DFT results

Formula; Space group; System; experiment; Functional; Result
trigonal CuAlS2; P3m1; -; -; r2SCAN+rVV10; net magnetic moment 0.0 μB/atom
monoclinic FeCo47Si23B; Pm; -; -; DFT (r2SCAN); formation energy -0.3 eV/atom
RbGa3Te4; Cm; -; -; hybrid DFT (HSE06); calculated least direct gap 1.54 eV
rhombohedral Rh5Pd2; R-3m; (0001) slab; -; RPBE; adsorption energy of H by RPBE -0.22 eV
orthorhombic B6AsP5; C222; -; -; an optimally tuned hybrid (PBE-based); "tuned share of exact exchange at short range 22.6 %; spread of the Wannier function that it's tuned on 2.79 Å²"
tetragonal Ta3Mo2Ni4; I4/mmm; -; -; DFT (r2SCAN); bulk modulus 241 GPa
cubic AcO; F-43m; (110) slab; -; r2SCAN+rVV10; surface energy 0.5 J/m2
Tl2TiO3; Pnma; -; -; DFT (r2SCAN); "density 7.22 g/cm³; energy above competing phases -48 meV/atom; cohesive energy 4.96 eV/atom"
monoclinic CdBe4Te5; C2; hydrogen interstitial (H(i)); -; r2SCAN+rVV10, against HSE06's band edges; "defect's deepest level, from the nearer band edge 0.76 eV; defect's donor level, below the conduction-band bottom 1.90 eV; defect's acceptor level, above the valence-band top 0.76 eV; formation energy of interstitial H⁺ at the valence-band top 1.33 eV"
orthorhombic VO; Pmmn; -; VO (Fm-3m): density 5.758 g/cm³, cohesive energy 1195 kJ/mol (heats of formation); DFT (r2SCAN); "density 5.72 g/cm³; energy above competing phases 35 meV/atom; cohesive energy 5.98 eV/atom"
Ba24In15BiP32; P1; -; -; HSEsol; formation energy -0.9 eV/atom
rhombohedral RbVO2; R-3m; -; -; DFT (r2SCAN); net magnetic moment 0.0 μB/atom
tetragonal Ti2Ir; I4/mmm; -; -; DFT (r2SCAN); net magnetic moment 0.0 μB/atom
monoclinic Ta2Nb4SbS7; Pm; -; -; DFT (r2SCAN); volume 21 Å³/atom
Ac4CdP4Te; P3m1; elements: metals; -; DFT (r2SCAN); energy of the cheapest swap of two unlike atoms 1.34 eV
Li3ScI6; P31m; -; -; DFT (r2SCAN); net magnetic moment 0.0 μB/atom
hexagonal Zr5Sb4; P63/mcm; -; -; DFT-PBEsol; calculated band gap 0.0 eV
Co3Ga2Sn; P4/nmm; -; -; DFT (r2SCAN); volume 15 Å³/atom
triclinic Mg8V15O29(BO3); P1; -; -; r2SCAN+U; net magnetic moment 0.0 μB/atom
orthorhombic ordered ScSe0.25S0.75; Cmmm; -; -; DFT (r2SCAN); "shear modulus 56 GPa; Young's modulus 141 GPa"
triclinic Y2Th4SnSe12; P-1; -; -; r2SCAN+rVV10; "density 7.38 g/cm³; energy above competing phases 59 meV/atom; cohesive energy 5.54 eV/atom"
tetragonal Rh2AlGe; P4/mmm; -; -; DFT (r2SCAN); formation energy -0.7 eV/atom
trigonal TaW10Mo3As; P3m1; -; -; DFT (r2SCAN); volume 16 Å³/atom
trigonal KHf2Ti3C4O2; P-3m1; -; -; DFT (r2SCAN); volume 12 Å³/atom
orthorhombic KGdHfO4; Cmcm; -; -; DFT (r2SCAN); volume 15 Å³/atom
tetragonal SiTe2; I-42d; boron atom occupying a silicon lattice site (B(Si)); -; the study of a defect (r2SCAN, against HSE06's band edges); dopant's formation energy in mid-gap 1.08 eV
tetragonal Mg3CdSc8Se16; P-4m2; -; -; r2SCAN+rVV10; "density 4.32 g/cm³; energy above competing phases 1 meV/atom; cohesive energy 4.77 eV/atom"
orthorhombic Mg2Zn16P6Se9; F222; -; -; a fit to the RPA's screening (on r2SCAN's bands); inverse range of the screening 1.22 Å⁻¹
trigonal Zr2InCBi; P-3m1; -; -; r2SCAN+rVV10; formation energy -0.7 eV/atom
tetragonal GaSnTaO6; P42nm; elements: metals; -; DFT (LDA); energy of the cheapest swap of two unlike atoms 0.06 eV
orthorhombic NbAl2; Cmmm; -; -; DFT (r2SCAN); net magnetic moment 0.0 μB/atom
hexagonal BaBe3O4; P-62c; -; -; DFT (r2SCAN); formation energy -2.9 eV/atom